Calculated properties

Calculations on skutterudite PrRu4As12 with r2SCAN yield a quadrupole asymmetry parameter for arsenic of 0.46, a size of the As NMR quadrupolar coupling C$_Q$ of 106 MHz and a highest As NQR frequency of 55.0 MHz.
With r2SCAN, we obtain for Y2ZrInO (P4/mmm, tetragonal) a quadrupole asymmetry parameter for indium of 0.00, a size of the In NMR quadrupolar coupling C$_Q$ of 66.5 MHz, a highest In NQR frequency of 11.1 MHz, a V$_{zz}$ at the O nucleus of -2.06 ×10²¹ V/m², a quadrupole asymmetry parameter for oxygen of 0.00 and a size of the O NMR quadrupolar coupling C$_Q$ of 1.28 MHz.